DFT results

rev-vdW-DF2 predicts that an ordered monolayer of the thiol C6H5F9S (R-SH → RS* + H*, R = 1H,1H,2H,2H-perfluorohexyl, H* on a surface anion) on clean (10-10) facet of AlN (molecular coverage 2.16 nm⁻², 1 per periodic cell) has a number of tail bonds in the gauche conformation of 0 per cell, a number of adsorbate–surface bonds averaged over the molecules of 2 per molecule and a mean bond length between adsorbate S and surface Al of 2.50 Å.

rev-vdW-DF2 predicts that an ordered monolayer of the sulfonic acid C18H38O3S (R-SO3H → RSO3* + H*, R = octadecyl, H* on a surface anion) on bare Ga2O3(010) in its β phase (molecular coverage 2.91 nm⁻², 2 per periodic cell) has a number of tail bonds in the gauche conformation of 0 per cell, a number of adsorbate–surface bonds averaged over the molecules of 1.5 per molecule and a mean bond length between adsorbate O and surface Ga of 1.92 Å.

rev-vdW-DF2 gives an ordered monolayer of the carboxylic acid C13H23F3O2 (R-COOH → RCOO* + ½ H2, R = 12,12,12-trifluorododecyl) on Cu(100) (clean surface) (molecular coverage 3.16 nm⁻², 1 per periodic cell) a number of tail bonds in the gauche conformation of 0 per cell, a number of adsorbate–surface bonds averaged over the molecules of 3 per molecule and a mean bond length between adsorbate O and surface Cu of 2.09 Å.

rev-vdW-DF2 gives an ordered monolayer of the sulfonic acid C12H26O3S (R-SO3H → RSO3* + ½ H2, R = dodecyl) on bare Al(111) (4.15 molecules per nm², 2 per cell) a number of tail bonds in the gauche conformation of 0 per cell, a number of adsorbate–surface bonds averaged over the molecules of 2 per molecule and a mean bond length between adsorbate O and surface Al of 1.96 Å.

rev-vdW-DF2 predicts that an ordered monolayer of the amine C8H19N (R-NH2 → RNH2*, R = octyl) on bare RuAl(110) (3.19 molecules per nm², 2 per cell) (remark: r2SCAN+rVV10's magnetism here may be an artefact) has a number of tail bonds in the gauche conformation of 0 per cell, a number of adsorbate–surface bonds averaged over the molecules of 1 per molecule and a mean bond length between adsorbate N and surface Ru of 2.24 Å.

rev-vdW-DF2 predicts that an ordered monolayer of the alkyne C6H10 (R-C≡CH → RCC* + ½ H2, R = butyl) on bare Ag(111) (3.97 molecules per nm², 2 per cell) has a number of tail bonds in the gauche conformation of 0 per cell, a number of adsorbate–surface bonds averaged over the molecules of 3 per molecule and a mean bond length between adsorbate C and surface Ag of 2.29 Å.

rev-vdW-DF2 predicts that an ordered monolayer of the phosphonic acid C11H26NO3P (R-PO(OH)2 → RPO3H* + H*, R = 11-aminoundecyl, H* on a surface anion) on uncoated wurtzite-phase ZnO (10-10) (molecular coverage 2.39 nm⁻², 2 per periodic cell) (remark: protons moved, so the layer isn't quite the equation's product) has a number of tail bonds in the gauche conformation of 0 per cell, a number of adsorbate–surface bonds averaged over the molecules of 2 per molecule and a mean bond length between adsorbate O and surface Zn of 1.94 Å.